Calculated properties

| crystal | space group | theory | remark | energy of mixing from TiTe2 and TiS2 in the R3m structure [meV/atom] |
|---|---|---|---|---|
| TiTeS | Cm | HSE06+D3(BJ) | doubtful: the cell and its end members may not have kept one structure | -3.331 |
| Ti3Te4S2 | P1, #1 | rVV10 | doubtful: the cell and its end members may not have kept one structure | -5.483 |